Calculated properties

According to r2SCAN+rVV10, monoclinic Cu2HgSiSe3S (Cm, monoclinic) has a formation energy per atom of -0.38 eV atom⁻¹.

At the HSE06 level, tetragonal NaSrGaTeO6 (I-4, tetragonal) shows a calculated energy band gap of 2.63 eV.

At the r2SCAN level, tetragonal CaRh2Si2(105) (I4/mmm, tetragonal) shows an electron work function of 3.37 eV.

At the G0W0 from r2SCAN (with r2SCAN's spin-orbit coupling added) level, orthorhombic perovskite SrSnO3 (Pnma, orthorhombic) shows a calculated lowest direct energy gap at the G0W0 level including spin–orbit interaction of 4.15 eV and a calculated ΔE_g (direct minus fundamental, SOC-corrected G0W0) of 0.06 eV.